Q: What does DFT-PBE give for a sheet of FeNbSe4?
A: The density of states within about 0.2 eV of the Fermi level is 0.254 states/eV per atom.

Task: estimate the r²SCAN+D3(BJ) result for orthorhombic AlB3N3As (Pmm2) (remark: doubtful).
Answer: density of states within about 0.2 eV of the Fermi level 0.100 states/eV per atom

Q: What does DFT-PBE give for Ru2CoNi (P2/m)?
A: The density of states within about 0.2 eV of the Fermi level is 1.221 states/eV per atom, the mean Fermi velocity is 3.647 10⁵ m/s, the spin polarisation near the Fermi level is -10.80 % and the largest spin moment on one atom is 1.154 μB.

Task: estimate the DFT-PBEsol result for rhombohedral mercury cobalt oxide (HgCoO2) (R3m) (remark: not the ground state).
Answer: density of states within about 0.2 eV of the Fermi level 0.570 states/eV per atom, mean Fermi velocity 1.940 10⁵ m/s, spin polarisation near the Fermi level -8.15 % and largest spin moment on one atom 0.595 μB

Q: What does SCAN give for trigonal NbSi4C5 (P3m1)?
A: The density of states within about 0.2 eV of the Fermi level is 0.221 states/eV per atom.

Q: What does DFT-PBEsol give for tetragonal lanthanum iridium silicide (LaIr2Si2) (P4/nmm) (+2% uniaxial strain along [001], other dimensions held) (remark: doubtful)?
A: The density of states within about 0.2 eV of the Fermi level is 0.620 states/eV per atom.

Q: What does DFT-PBE give for hexagonal Mg-Pb compound Mg3Pb (P63/mmc)?
A: The density of states within about 0.2 eV of the Fermi level is 0.413 states/eV per atom.

Q: What does DFT-PBEsol give for rhombohedral ordered Cu3Sb1.5As0.5 (R-3m) (remark: doubtful)?
A: The density of states within about 0.2 eV of the Fermi level is 0.545 states/eV per atom.

Q: What does DFT-PBEsol give for a 2D sheet of ZrVSe2Te2 (+1.6% biaxial strain in its plane)?
A: The density of states within about 0.2 eV of the Fermi level is 0.588 states/eV per atom, the spin polarisation near the Fermi level is 71.73 %, the largest spin moment on one atom is 1.317 μB, the energy relative to the unstrained cell is 3.599 meV/atom and the mean in-plane stress, positive in tension is 0.961 N/m.

Task: estimate the DFT-PBE result for CuAuSn (I4/mmm) (-1.5% biaxial strain in the (110) plane).
Answer: density of states within about 0.2 eV of the Fermi level 0.306 states/eV per atom, energy relative to the unstrained cell 3.757 meV/atom and mean in-plane stress, positive in tension -2.068 GPa

Task: estimate the DFT (LDA) result for Sc3RuC4 (Immm).
Answer: density of states within about 0.2 eV of the Fermi level 0.334 states/eV per atom

Task: estimate the DFT-PBEsol result for YAu2Cd (Fm-3m) (on the lattice of YAu2In).
Answer: density of states within about 0.2 eV of the Fermi level 0.520 states/eV per atom and mean Fermi velocity 7.373 10⁵ m/s

Task: estimate the DFT-PBEsol result for trigonal Nb2CN (P3m1) (+3% biaxial strain in the (0001) plane).
Answer: density of states within about 0.2 eV of the Fermi level 0.579 states/eV per atom, mean Fermi velocity 4.465 10⁵ m/s and mean in-plane stress, positive in tension 1.255 GPa

Task: estimate the DFT-PBE result for tetragonal strontium nickel antimonide (SrNi2Sb2) (P-4m2) (remark: doubtful).
Answer: density of states within about 0.2 eV of the Fermi level 0.513 states/eV per atom

Q: What does DFT-PBE give for a 2D sheet of Au2Te2Se (on the lattice of Bi2Te2Se) (remark: doubtful)?
A: The density of states within about 0.2 eV of the Fermi level is 0.676 states/eV per atom.

Task: estimate the DFT (LDA) result for a sheet of NbSnS4.
Answer: density of states within about 0.2 eV of the Fermi level 0.474 states/eV per atom

Task: estimate the SCAN result for monoclinic iridium palladium nickel silicide (IrPdNi2Si4) (Pm) (-2% biaxial strain in the (010) plane).
Answer: density of states within about 0.2 eV of the Fermi level 0.268 states/eV per atom

Task: estimate the DFT-PBEsol result for tetragonal GeGa2Te4 (I-4m2).
Answer: density of states within about 0.2 eV of the Fermi level 0.539 states/eV per atom

Task: estimate the DFT-r2SCAN result for Zr2HfCN2 (P3m1).
Answer: density of states within about 0.2 eV of the Fermi level 0.276 states/eV per atom

Task: estimate the DFT-PBE result for rhombohedral osmium silver sulfide (OsAgS3) (R3c) (-2% biaxial strain in the (0001) plane).
Answer: density of states within about 0.2 eV of the Fermi level 0.665 states/eV per atom, energy relative to the unstrained cell 5.733 meV/atom and mean in-plane stress, positive in tension -2.626 GPa

Task: estimate the DFT-PBE result for rhombohedral Fe-Ga-Bi compound Fe3GaBi (R-3m) (+1.6% biaxial strain in the (0001) plane).
Answer: density of states within about 0.2 eV of the Fermi level 0.626 states/eV per atom, spin polarisation near the Fermi level -6.32 %, largest spin moment on one atom 2.271 μB, energy relative to the unstrained cell 4.057 meV/atom and mean in-plane stress, positive in tension 2.714 GPa

Task: estimate the optB86b-vdW result for CrFeNiZn (P4mm).
Answer: density of states within about 0.2 eV of the Fermi level 1.381 states/eV per atom, mean Fermi velocity 1.686 10⁵ m/s, spin polarisation near the Fermi level -5.55 % and largest spin moment on one atom 2.663 μB

Task: estimate the DFT-PBEsol result for cubic Li-Ta-Ru compound LiTaRu2 (Fm-3m) (on the lattice of LiWRu2).
Answer: density of states within about 0.2 eV of the Fermi level 0.778 states/eV per atom and mean Fermi velocity 4.037 10⁵ m/s

Task: estimate the revPBE result for tetragonal sodium arsenide (NaAs) (P4/mmm).
Answer: density of states within about 0.2 eV of the Fermi level 0.380 states/eV per atom and mean Fermi velocity 9.518 10⁵ m/s

Q: What does revPBE+D3(BJ) give for Te (Pm-3m)?
A: The density of states within about 0.2 eV of the Fermi level is 0.520 states/eV per atom and the mean Fermi velocity is 16.47 10⁵ m/s.

Task: estimate the DFT-PBEsol result for KFeSSe (Cc) (+3.6% biaxial strain in the (001) plane) (remark: not the ground state).
Answer: density of states within about 0.2 eV of the Fermi level 0.484 states/eV per atom, spin polarisation near the Fermi level 44.87 %, largest spin moment on one atom 2.270 μB, energy relative to the unstrained cell 7.731 meV/atom and mean in-plane stress, positive in tension 1.284 GPa

Task: estimate the rev-vdW-DF2 result for trigonal SiAs2CSe5 (P3m1) (remark: doubtful).
Answer: density of states within about 0.2 eV of the Fermi level 0.254 states/eV per atom

Q: What does vdW-DF2 give for B1 LaSb (-2% biaxial strain in the (001) plane)?
A: The density of states within about 0.2 eV of the Fermi level is 0.108 states/eV per atom, the energy relative to the unstrained cell is 10.99 meV/atom and the mean in-plane stress, positive in tension is -2.466 GPa.

Task: estimate the DFT-r2SCAN result for hexagonal zirconium molybdenum nitride (ZrMoN2) (P-6m2) (+3% biaxial strain in the (0001) plane).
Answer: density of states within about 0.2 eV of the Fermi level 0.210 states/eV per atom and mean Fermi velocity 2.328 10⁵ m/s

Q: What does DFT-PBEsol give for monoclinic lithium scandium tantalum sulfide (LiScTaS4) (P2/m)?
A: The density of states within about 0.2 eV of the Fermi level is 0.277 states/eV per atom.

Q: What does PBE+D3(BJ) give for trigonal zirconium platinum selenide (ZrPt2Se6) (P-3m1) (on the lattice of TiPt2Se6)?
A: The density of states within about 0.2 eV of the Fermi level is 0.160 states/eV per atom.

Q: What does rev-vdW-DF2 give for trigonal Ge2SbGaTe5 (P3m1) (+0.75% biaxial strain in the (0001) plane)?
A: The density of states within about 0.2 eV of the Fermi level is 0.287 states/eV per atom.